compound  space group  case  theory  largest shift of a host atom [Å]
CuBiMo2O8  P1  neutral bismuth self-interstitial, 36-atom cell  r²SCAN  1.897
CsTcCl6  R-3m  neutral technetium self-interstitial, 32-atom cell  r²SCAN  1.233
Ta2NbIn2S6  C2  neutral S interstitial, 33-atom cell  GGA-PBEsol  0.720
ZrWN2  P-6m2  neutral tungsten self-interstitial, 32-atom cell  r²SCAN  1.227